Computed values

At the HSE06 ΔSCF on r2SCAN+rVV10 geometries level, an O atom (bonded to C and Si, and to Si of the surface) of intact adsorbed SiMe3(OMe) on dried amorphous SiO2, with strained, exposed Si and 1.4 free OH per nm² (coverage 0.69 per nm²) (remark: its lab check passed, but had no case like this; one small patch, and a learned potential made the glass; the surface is metastable, as it has a lower form) shows an O 1s BE (vs. E_vac of the adsorbate-free surface, one-point calibration to experiment) of 540.05 eV and an O 1s core-level shift with respect to the substrate line of 1.89 eV.